Relaxed structures from a DFT study of interstitial H near the interface of Al2O3 on cation-terminated In0.5Ga0.5As(001)

They can include metastable forms and reference structures, such as a clean host or a free molecule. Learned potentials proposed many of the starting structures, and made any amorphous part.

A periodic cell (Al116As96Ga56H5In56O196, net moment 1 μB), relaxed in HSE06:
525
Lattice="11.849 11.7451 0 -11.849 11.7451 0 0.4268 0.5867 31.418" pbc="T T T"
In -5.34 5.64 0.016
In -5.335 17.374 0.033
Ga -2.769 3.126 0.072
O -3.989 10.573 0.131
O 7.862 10.578 0.128
In -11.348 11.838 0.079
In 0.495 11.855 0.072
Ga -2.76 14.879 0.091
Ga 2.673 3.301 0.235
Ga 2.671 15.062 0.24
In -0.433 6.609 0.272
In -0.418 18.343 0.273
In -5.709 11.794 0.464
In 6.139 11.793 0.463
Ga -8.92 9.156 0.841
Ga 2.918 9.164 0.845
Ga -2.883 9.263 0.841
Ga 8.963 9.26 0.834
As 4.399 4.732 1.521
As 4.401 16.488 1.521
As -1.588 4.702 1.647
As -4.193 13.54 1.66
As 7.654 13.541 1.656
As -1.583 16.453 1.662
As -4.31 7.448 1.753
As 1.552 7.461 1.82
As -10.147 13.4 1.828
As 1.699 13.409 1.828
As -4.31 19.193 1.758
As 1.559 19.205 1.823
As -1.295 10.765 1.872
As 10.552 10.76 1.871
As -7.412 10.615 2.011
As 4.435 10.618 2.014
In 0.057 3.208 3.1
In -5.909 15.002 3.076
In 0.058 14.955 3.115
In 5.94 15.005 3.072
Ga -2.946 6.061 3.248
Ga 3.114 6.075 3.189
Ga -2.815 12.096 3.227
Ga 9.034 12.097 3.222
Ga 3.117 17.823 3.196
In -5.835 8.951 3.279
In 6.011 8.952 3.281
In 0.091 9.107 3.304
Ga -2.946 17.811 3.257
In 0.093 20.851 3.303
Ga -8.827 12.08 3.403
Ga 3.019 12.085 3.404
As 1.7 4.613 4.621
As -4.201 10.521 4.625
As 7.65 10.522 4.622
As 1.7 16.364 4.631
As -1.518 1.831 4.703
As -4.312 4.612 4.691
As -7.493 7.587 4.734
As -1.533 7.568 4.672
As 4.353 7.582 4.73
As -7.368 13.537 4.716
As 4.48 13.542 4.716
As -1.522 13.575 4.712
As -4.313 16.356 4.694
As -1.529 19.315 4.678
As -10.153 10.528 4.79
As 1.694 10.528 4.791
In 0.056 0.301 6.15
In 0.113 6.109 6.097
Ga -2.876 9.062 6.14
Ga 8.975 9.065 6.14
In -5.798 11.978 6.124
In 6.054 11.981 6.119
In 0.114 17.86 6.111
Ga -2.904 3.213 6.186
Ga 3.052 3.205 6.161
In -5.853 6.124 6.162
In 5.991 6.121 6.163
Ga -8.805 9.069 6.236
Ga 3.042 9.062 6.233
In 0.053 12.042 6.155
Ga -2.91 14.958 6.194
Ga 3.054 14.954 6.166
As 1.683 1.736 7.625
As -1.498 4.68 7.609
As 4.404 4.662 7.641
As -4.252 7.608 7.617
As 1.663 7.565 7.637
As 7.595 7.609 7.612
As -1.524 10.538 7.614
As 4.445 10.547 7.626
As 10.33 10.543 7.609
As -7.406 10.551 7.636
As -4.248 13.449 7.643
As 1.683 13.48 7.624
As 7.61 13.452 7.635
As -1.503 16.425 7.614
As 4.408 16.414 7.641
As 1.665 19.326 7.643
In 0.08 3.2 9.092
Ga -2.861 6.144 9.073
Ga 3.039 6.111 9.105
In 0.056 9.05 9.072
In -5.84 9.065 9.109
In 6.007 9.065 9.104
Ga -8.798 12.01 9.091
Ga -2.878 11.988 9.11
Ga 3.056 12.005 9.081
Ga 8.98 11.994 9.103
In -5.846 14.932 9.098
In 0.076 14.939 9.091
In 6.017 14.939 9.086
Ga -2.87 17.893 9.075
Ga 3.046 17.872 9.103
In 0.061 20.814 9.082
As -4.223 4.677 10.54
As -10.19 10.539 10.54
As 1.663 10.519 10.515
As 4.423 13.473 10.549
As -4.235 16.422 10.54
As 1.666 4.665 10.579
As -1.502 7.577 10.576
As 4.418 7.566 10.559
As -4.24 10.516 10.583
As 7.609 10.526 10.565
As -7.439 13.473 10.573
As -1.505 13.46 10.57
As 10.352 13.464 10.568
As 1.659 16.428 10.556
As -1.508 19.334 10.568
As 4.425 19.316 10.571
Ga -2.855 3.22 12.012
Ga 3.03 3.191 12.031
In 6.032 6.124 12.05
Ga -2.887 9.021 12.037
Ga 3.006 9.028 11.964
Ga 8.958 9.039 12.024
In -5.81 12.029 12.033
In 0.085 11.961 12.024
In 6.053 12.041 12.021
Ga -2.863 14.97 12.012
Ga 3.043 14.956 11.975
Ga 3.005 20.779 11.973
In -5.793 6.13 12.055
In 0.095 6.127 12.08
In 11.943 12 12.057
In 0.085 17.879 12.067
As 4.397 10.502 13.346
As -7.457 10.492 13.375
As 1.671 13.503 13.42
As 1.664 1.761 13.527
As -1.471 4.62 13.546
As 4.425 4.639 13.493
As 1.674 7.624 13.545
As -1.524 10.478 13.485
As 10.307 10.508 13.476
As -4.224 13.541 13.485
As 7.629 13.548 13.491
As -1.494 16.392 13.538
As 4.426 16.385 13.462
As -4.223 19.325 13.543
As 1.656 19.378 13.538
As -4.192 7.558 13.577
Ga -8.78 11.95 14.834
Ga 3.081 12.003 14.755
Ga 3.058 6.099 14.943
In -5.859 9.115 14.886
In 5.978 9.13 14.873
Ga -2.86 12.02 14.883
Ga 8.993 12.039 14.908
Ga 3.066 17.857 14.904
In -0.025 8.99 15.04
In -5.877 14.917 15.012
In 0.119 14.912 14.999
In 5.977 14.944 14.999
Ga -2.848 17.846 15.039
In -0.049 20.76 15.018
In 0.086 3.185 15.11
Ga -2.809 6.044 15.065
As 1.596 10.706 16.215
As -4.391 10.748 16.296
As 7.404 10.791 16.293
As 4.517 13.218 16.33
As 1.598 22.345 16.304
As 4.501 7.563 16.373
As -7.31 13.185 16.362
As 1.791 16.379 16.412
As 4.502 19.278 16.364
As 1.776 4.67 16.495
As -1.461 13.345 16.456
As 10.399 13.298 16.525
As -4.201 16.295 16.516
As 7.656 16.278 16.526
As -1.524 19.271 16.625
As -1.426 7.424 16.658
Ga 2.906 9.061 17.405
Ga -3.047 9.106 17.459
Ga 8.691 9.145 17.487
Ga 2.991 20.787 17.528
Ga 3.074 14.642 17.625
Ga -8.759 14.617 17.651
In -5.395 6.469 17.779
In -5.44 18.186 17.795
In 0.421 12.264 18.005
Ga -2.974 14.561 17.975
Ga 8.884 14.555 18.002
In -0.266 17.082 17.998
In -11.398 12.17 18.073
O 1.553 7.999 18.166
In 0.531 6.181 18.297
In -5.702 12.118 18.314
In 6.084 12.152 18.282
O 1.694 19.411 18.265
O -4.412 8.169 18.391
O 7.343 8.168 18.401
O 1.638 2.084 18.609
O 1.613 13.896 18.601
H 2.333 18.696 18.558
O 7.845 13.241 18.927
O -3.959 13.255 18.943
O 4.319 15.116 18.945
H -2.131 15.486 18.942
H -2.207 3.702 19.027
O -8.577 9.935 19.027
O -7.504 15.087 18.959
O 2.839 10.031 19.085
O -2.981 10.158 19.068
O 8.697 10.17 19.136
O 3.382 6.029 19.531
O 3.416 17.852 19.515
Al 1.405 8.985 19.597
O -7.418 12.468 19.631
O 4.348 12.479 19.6
O 5.72 10.279 19.677
Al 0.923 20.029 19.738
O 0.747 4.611 19.762
Al 4.588 4.845 19.802
Al -4.481 9.309 19.766
Al 7.189 9.304 19.763
O -5.879 10.375 19.757
O 0.758 16.385 19.81
Al 4.599 16.618 19.778
O -5.772 17.585 19.793
O 6.093 17.596 19.77
O -0.541 20.955 19.788
O -0.274 9.357 19.868
O -0.159 11.79 19.934
O 11.663 11.665 19.979
Al 1.191 2.948 20.08
Al -1.592 10.643 20.122
Al 10.143 10.637 20.121
Al 4.046 10.82 20.145
Al 1.189 14.707 20.109
Al -7.633 10.79 20.167
O -0.013 6.961 20.463
Al -7.418 14.007 20.589
Al 4.408 14.023 20.578
Al 8.038 13.23 20.745
O 0.01 18.799 20.678
O -0.342 2.467 20.814
Al -3.786 13.244 20.764
O -0.353 14.26 20.841
O -5.517 13.987 20.916
O 6.303 13.981 20.895
O 2.269 20.079 20.893
Al 3.121 6.816 21.016
O 2.316 8.335 20.963
Al 3.181 18.616 21.035
O 2.635 2.936 21.101
O -2.229 12.237 21.117
O 9.595 12.252 21.1
O 2.64 14.69 21.109
Al 0.494 5.51 21.239
O -4.571 8.197 21.183
O 7.179 8.231 21.212
Al -5.581 6.721 21.34
Al -0.787 8.342 21.337
Al 0.53 17.274 21.285
Al 6.209 6.713 21.362
O -2.222 9.525 21.379
O -7.063 15.783 21.388
O 4.779 15.809 21.365
O 9.536 9.631 21.489
O 8.607 14.847 21.493
O -3.225 14.869 21.504
Al -0.944 20.158 21.462
Al -0.389 12.593 21.619
Al 11.46 12.555 21.613
O -8.563 10.631 21.8
O 3.21 10.651 21.799
Al -1.509 3.268 21.932
O 7.369 11.945 21.917
Al 6.77 15.443 21.905
Al -5.089 15.455 21.923
O 2.147 5.661 22.001
O 4.574 6.929 22.001
O -4.442 11.98 21.958
Al -1.507 15.055 21.964
O 2.204 17.431 21.989
O 4.635 18.712 21.987
O -0.854 4.9 22.216
O -7.489 12.976 22.192
O 4.343 12.964 22.172
O -0.864 16.697 22.232
O 6.988 17.191 22.343
Al 3.104 4.084 22.445
O -10.564 12.653 22.384
O 1.278 12.7 22.389
Al 3.123 15.847 22.44
O -4.884 17.206 22.367
Al 2.178 21.042 22.4
O -1.895 7.393 22.472
Al -3.295 8.552 22.492
Al 8.425 8.595 22.542
O 0.379 9.051 22.534
Al 2.194 9.267 22.477
O -2.014 19.173 22.509
O 0.344 20.871 22.495
Al -5.812 12.869 22.628
Al 6.019 12.853 22.613
Al -2.821 11.517 22.815
Al 9.009 11.483 22.793
Al -8.922 12.117 22.806
Al 2.903 12.141 22.815
O -0.936 11.448 23.013
O 10.886 11.461 23.031
O -0.797 2.338 23.26
O -0.801 14.108 23.281
O -5.264 14.467 23.374
O 6.566 14.454 23.351
Al -1.519 6.02 23.477
Al -1.561 17.801 23.501
O 1.645 3.742 23.615
O 2.916 8.111 23.638
O 1.635 15.527 23.596
O 2.891 19.852 23.565
O 4.188 4.763 23.704
O -3.242 9.968 23.651
O 8.529 9.991 23.71
O 4.2 16.522 23.699
Al 1.07 2.055 23.78
Al 3.83 6.566 23.814
O -4.201 7.697 23.828
Al -0.005 10.23 23.815
Al 1.065 13.836 23.791
Al 3.838 18.326 23.804
Al 0.005 22.017 23.827
O 7.584 7.711 23.877
O 8.88 12.911 23.938
Al -4.512 5.994 24.029
O -2.95 12.919 23.974
O 1.83 22.086 24.04
O 1.825 10.34 24.07
Al -4.563 17.748 24.064
O -2.851 5.183 24.239
O -2.881 16.946 24.257
O -0.061 6.352 24.441
O -5.628 12.231 24.392
O 6.206 12.223 24.38
O -9.017 13.027 24.356
O 2.828 13.061 24.356
O -0.076 18.135 24.427
Al -4.458 13.533 24.607
Al 7.382 13.527 24.585
Al 1.218 5.101 24.731
Al 1.209 16.883 24.72
O 5.304 18.58 24.735
O 5.293 6.814 24.759
Al 10.341 13.433 24.9
Al -1.499 13.459 24.931
Al 2.432 20.718 25.042
Al -3.632 8.955 25.087
Al 2.426 8.986 25.097
Al 8.183 8.959 25.132
O 0.271 1.446 25.227
O -0.789 9.568 25.238
O 0.279 13.229 25.244
Al 5.08 16.431 25.24
O 6.838 16.556 25.237
O 2.654 17.719 25.233
O -0.798 21.326 25.23
O 2.658 5.94 25.257
Al -6.793 16.418 25.255
O -5.03 16.544 25.263
O -5.452 9.569 25.391
O 6.367 9.567 25.431
O -2.34 7.581 25.553
O -2.351 19.333 25.559
Al -3.278 4.152 25.716
Al -0.418 7.772 25.7
Al -3.29 15.908 25.731
Al -0.423 19.543 25.702
O -1.58 3.366 25.796
O -1.581 15.135 25.805
Al -6.417 8.184 25.884
Al 5.416 8.17 25.913
Al -5.726 11.248 25.867
Al 6.107 11.255 25.867
Al -8.125 13.22 25.881
Al 3.723 13.242 25.883
O 7.867 14.277 26.042
O -7.208 14.791 25.973
O 4.651 14.806 25.965
O -3.974 14.281 26.067
O 1.271 8.316 26.211
O 3.747 8.772 26.219
O 1.277 20.078 26.179
O 3.754 20.52 26.168
O 1.061 4.31 26.317
O -2.057 12.269 26.303
O 9.771 12.261 26.284
O 1.063 16.082 26.3
O -7.23 11.831 26.548
O 4.609 11.849 26.547
O -3.217 9.721 26.679
O 8.621 9.716 26.71
Al -1.524 10.522 26.694
Al 10.31 10.525 26.697
Al 0.77 1.06 26.834
Al 0.773 12.814 26.846
O 4.549 5.371 26.919
O 4.551 17.134 26.892
Al 2.641 5.113 27.025
Al 2.647 16.879 27.006
O -0.682 18.337 27.049
Al -0.401 3.672 27.099
O -0.685 6.574 27.052
Al -2.448 6.668 27.052
O -5.248 7.497 27.076
O 6.598 7.482 27.093
O 0.286 11.194 27.06
O -9.426 13.238 27.12
O 2.425 13.26 27.124
Al -0.389 15.432 27.097
Al -2.446 18.418 27.061
O 0.268 22.937 27.06
O -4.862 12.072 27.222
O 6.976 12.074 27.222
O -3.113 5.066 27.252
O -3.112 16.817 27.266
Al -3.355 13.052 27.389
Al 8.485 13.057 27.378
Al 2.626 8.105 27.595
Al 2.634 19.868 27.558
Al -6.978 15.423 27.741
Al 4.869 15.442 27.73
O -0.268 2.072 27.875
O -0.262 13.835 27.879
O 1.944 6.464 27.986
Al 7.661 8.85 28.049
Al -4.185 8.862 28.018
O 1.952 18.23 27.962
Al 5.619 6.343 28.133
Al 5.618 18.107 28.113
O 3.12 3.818 28.213
O -0.994 9.474 28.21
O 3.121 15.587 28.199
O -0.992 21.203 28.202
Al 0.284 6.213 28.447
O 4.192 7.576 28.401
O -5.754 9.728 28.436
Al -6.405 12.134 28.357
Al 5.441 12.159 28.359
Al 0.297 17.975 28.439
O 4.198 19.344 28.369
O -2.961 7.486 28.459
O 6.102 9.706 28.472
O -6.916 13.857 28.478
O 4.93 13.879 28.477
O -3.059 14.443 28.537
O 8.742 14.444 28.523
O -5.572 16.375 28.481
O 6.268 16.397 28.467
O -2.958 19.224 28.477
Al 0.401 10.428 28.611
Al 0.402 22.158 28.601
O -0.075 4.502 28.691
O 1.994 9.545 28.678
Al -3.831 15.989 28.729
Al 8.003 15.996 28.716
O -0.061 16.264 28.685
O 1.999 21.288 28.659
O 9.265 12.091 28.845
Al -8.747 13.708 28.756
Al 3.103 13.729 28.757
O -2.588 12.092 28.856
O -8.109 11.914 29.142
O 3.743 11.928 29.143
Al 10.642 13.114 29.243
Al -1.231 13.151 29.24
Al -1.833 8.492 29.448
Al -6.628 8.584 29.41
Al 5.216 8.567 29.434
O -3.377 9.53 29.495
O 8.488 9.531 29.51
Al -1.824 20.233 29.456
O -5.664 7.124 29.746
O -0.383 7.2 29.676
Al -8.795 10.483 29.747
O -0.053 11.779 29.721
O -0.367 18.951 29.677
O -0.048 23.496 29.725
O 6.188 7.109 29.763
Al 3.059 10.494 29.751
Al -3.763 11.177 29.784
Al 8.086 11.18 29.779
O -5.317 12.046 29.84
O 6.534 12.055 29.837
O 1.734 2.125 29.914
O 1.741 13.894 29.917
Al 0.653 3.53 30.021
Al 0.656 15.294 30.022
O -3.54 4.763 30.439
O -3.533 16.504 30.452
O -0.951 2.671 30.553
O -7.648 9.384 30.568
O 4.196 9.388 30.578
O -0.945 14.438 30.561
H -7.703 14.985 30.686
H 4.142 15.005 30.685
O 1.501 4.632 31.076
O 1.5 16.4 31.078
O -1.4 8.795 31.179
O -9.685 10.77 31.233
O 2.165 10.788 31.234
O -1.393 20.53 31.187
